Calculated properties

| formula | space group | system | method | remark | result | lab value |
|---|---|---|---|---|---|---|
| trigonal Cd3Hg3Be5ZnS12 | P31m | biaxial ε_∥ = -3%, (0001) plane | HSE06@PBE | - | calculated bandgap 1.5 eV | - |
| B27 titanium monosilicide | - | [001] axis strained uniaxially by +2% | WC | - | density of states within about 0.2 eV of the Fermi energy 0.334 states/eV per atom | - |
| Ba2ZrSnO6 | P4/mmm | -1.2% biaxial strain in the (110) plane | PBEsol | - | static k value 29 | - |
| monoclinic Mg10TlIn | C2 | biaxial ε_∥ = -2.4%, (001) plane | revTPSS | - | density of states within about 0.4 eV of the Fermi energy 0.387 states/eV per atom | - |
| tetragonal Nb3WCo12 | P4/mmm | - | PET-OMat-S (machine-learned potential) | - | V/N 12 Å3/atom | - |
| CuAu-ordered InGaSb2 | P-4m2 | - | PBEsol+D3 | - | V/N 31 Å3/atom | - |
| rhombohedral InGaAl2O6 | R3 | (0001) in-plane biaxial strain of +1.5%, no out-of-plane cell relaxation | SevenNet-0 (machine-learned potential) | - | strain energy per atom 6.786 meV per atom; mean in-plane stress (negative in compression) 6.906 GPa | - |
| In3GaP4 | P-43m | -3% biaxial strain in the (001) plane, other dimensions held | PET-OMat-S (machine-learned potential) | - | strain energy per atom 20.89 meV per atom; mean in-plane stress (negative in compression) -4.771 GPa | - |
| rhombohedral Ti5AlSiC3 | R3m | - | SevenNet-l3i5 (machine-learned potential) | - | V/N 13 Å3/atom | - |
| diamond cubic Si | Fd-3m | - | modified Tersoff (force field) | - | compression modulus 101 GPa | bulk modulus 97.8 GPa |
| rhombohedral potassium niobate | R3m | [11-20] axis strained uniaxially by -2% | HSE06@PBE | - | calculated bandgap 3.7 eV | - |
| hexagonal tantalum nitride | P63/mmc | cell parameters taken from ZrN | PET-OMAD-S (machine-learned potential) | without LO-TO splitting | highest Γ-point phonon frequency 585 cm⁻¹ | - |
| Ga4Te2SeS | - | sheet | HSE06@PBE | - | calculated bandgap 2.2 eV | - |
| thortveitite-type magnesium pyroarsenate | C2/m | [100] axis strained uniaxially by -2% | r²SCAN | - | hole effective mass m_h* harmonically averaged over directions 1.475 m_0; strain energy per atom 1.927 meV per atom; σ (uniaxial, tension positive) -2.362 GPa | - |
| WMo | Cmmm | -1.2% biaxial strain in the (001) plane | LAK | - | V/N 16 Å3/atom | - |
| rhombohedral Mn2STe | R-3m | - | SCAN | doubtful: it includes the strain energy of another functional's geometry | formation energy from the elements -0.6 eV per atom | - |
| Co2PBr | P-6m2 | - | MACE-MPA-0 (machine-learned potential) | doubtful: it includes the strain energy of another functional's geometry | formation energy from the elements 0.1 eV per atom | - |
| monoclinic Ba4ZrSnO8 | C2/m | - | SevenNet-0 (machine-learned potential) | - | V/N 17 Å3/atom | - |
| monoclinic Al2GaP3 | Cm | - | PBE | - | E − E(Imm2 ordering) -0.195 meV per atom | - |
| gamma-Si3N4 | Fd-3m | at 4 GPa | PBEsol | - | H − H(I-43d) -39.68 meV per atom | - |
| orthorhombic BaPbHf2O6 | Pmm2 | - | PBE | doubtful | hole effective mass m_h* harmonically averaged over directions 1.640 m_0 | - |
| hexagonal close-packed palladium | - | biaxial ε_∥ = -1%, (10-10) plane | r²SCAN | - | frequency of the lowest Γ-point optical mode (negative values denote imaginary frequencies) 57.86 cm⁻¹ | - |
| β-tin Ge | I41/amd | - | LDA | - | density of states within about 0.2 eV of the Fermi energy 0.385 states/eV per atom; mean carrier speed at the Fermi energy 14.02 10⁵ m/s; total energy with respect to the P63/mmc structure 172.8 meV per atom | - |
| cubic IrIn | Pm-3m | - | PBE | - | density of states within about 0.2 eV of the Fermi energy 0.611 states/eV per atom; mean carrier speed at the Fermi energy 3.123 10⁵ m/s | - |